orthorhombic SrPrCuSe3 (#62) by HSE (remark: 4f levels left out) → calculated band gap Eg 1.79 eV
hexagonal Ga4Se3S (0001) surface (#186) by r²SCAN+rVV10 → surface energy σ 0.13 J m-2
tetragonal Nb4Pd5 (#139) by r²SCAN → formation energy -0.28 eV/atom
monoclinic Lu2ZrO5 (#12), temperature: 300 by HSE → κL,c (300 K, BTE, HSE06) 3.09 W m⁻¹ K⁻¹
C36 ZrFe2 by r²SCAN+DMFT at 600 K with a fixed double counting → relative change in resistivity for a tenfold reduction in the assumed scattering rate 11 %, electronic thermal conductivity κe in the paramagnetic state at 600 K from DMFT 12.5 W m⁻¹ K⁻¹
tetragonal In5Bi3 (110) surface (#140) by r²SCAN+rVV10 → surface energy σ 0.53 J m-2
monoclinic PbCu2CdTe3Se (#8) by r²SCAN+rVV10 (remark: without scattering by electrons; metallic, and in good metals electrons carry most of the heat; the lattice part leaves out scattering by electrons, so may be too high) → r2SCAN-BTE κl ∥ a at 300 K 3.84 W m⁻¹ K⁻¹, κL along b at 300 K (r2SCAN, phonon BTE) 3.75 W m⁻¹ K⁻¹, κL along c at 300 K (r2SCAN-BTE) 3.14 W m⁻¹ K⁻¹, isotopically pure average lattice thermal conductivity at 300 K (r2SCAN, BTE) 3.45 W m⁻¹ K⁻¹, κL along the highest-κ direction at 300 K (r2SCAN, BTE) 3.85 W m⁻¹ K⁻¹
tetragonal Na2HgGeTe4 (#82) by r²SCAN → G-modulus 5 GPa, Young's modulus 15 GPa
wurtzite-stannite Ag2HgGeS4 (230) surface by r²SCAN+rVV10 (remark: perhaps lowered by a distortion) → surface energy σ 0.39 J m-2
rhombohedral Fe4Co8Ga3Ge (#166) by r²SCAN → magnetization M 1.33 μB/atom
MgFeVMo3O14 (P1) by r²SCAN+U → cell volume per atom 14.5 Å³ per atom
NaCd3O4 (Pm-3m) by r²SCAN → cell volume per atom 12.5 Å³ per atom
LuSnSbO6 (P312) by r²SCAN → κL along the highest-κ direction at 300 K (r2SCAN, BTE) 15.34 W m⁻¹ K⁻¹
orthorhombic Zr3ZnN (#63) by r²SCAN+rVV10, for the best-conducting or the mean polarisation (remark: above a zero of ε1 at 1.37 eV that is too damped to count) → lowest plasmon energy for the most conductive or the average polarisation 15.79 eV
Ag2CdSiSeS3 (Pmn21), element: Cd by r²SCAN-L → site-averaged σ_iso(¹¹³Cd) 3346 ppm, spread in cadmium-113 nuclear shielding constants among sites 0 ppm
MgHf3N4 (I4/mmm), spin-orbit: if heavy by the Boltzmann equation for a metal (r²SCAN, scaled by Ziman's formula, with PBEsol's spin-orbit correction) → Ziman resistivity ρe-ph at T = 77 K (r²SCAN plus SOC correction, if any) 2.24 micro-ohm cm
cubic Sc3MgO (#221) by anisotropic Eliashberg theory in r²SCAN → anisotropic Eliashberg Tc (r2SCAN, with any spin-orbit correction) 0.0 K
monoclinic Hf4N3 (#12) by r²SCAN → mass per unit volume 13.60 g/cm³, energy above the convex hull of competing phases 41 meV/atom, atomization energy per atom 7.41 eV/atom, N(EF) 0.34 per eV per atom
hexagonal HfZr7 (20-21) surface (#187) by r²SCAN → surface energy σ 1.76 J m-2
rhombohedral Ba2LuBiO6 (#148) by r²SCANh (remark: without LO-TO splitting) → highest phonon wavenumber at q = 0 (without LO–TO splitting) 713 cm^-1
β-NaFeO2-type LiGaSe2 by HSE → HSE06 hole complexity factor 0.9, HSE06 hole effective mass along the lightest direction 0.48 m_e, largest eigenvalue of the HSE06 hole effective mass tensor 1.43 m_e, min[E_VB1(k) − E_VB2(k)] for the top two valence bands near the VBM (HSE06) 0.09 eV, assured hole complexity factor calculated with the HSE06 hybrid functional 0.9, assured hole density-of-states effective mass (HSE06) 0.78 m_e
monoclinic Y3IrGa3 (#12) by r²SCAN → formation energy -0.83 eV/atom
orthorhombic Cd5Se4S (#44) by HSE → calculated band gap Eg 1.58 eV
Ag2ZnSnS4 (I-4) by HSE → calculated Eg^dir 1.69 eV, calculated band gap including spin-orbit coupling 1.68 eV, mass per unit volume 4.71 g/cm³, energy above the convex hull of competing phases -18 meV/atom [lab value: density = 4.822 g/cm³ (pirquitasite, calculated from X-ray cell, X-ray diffraction)]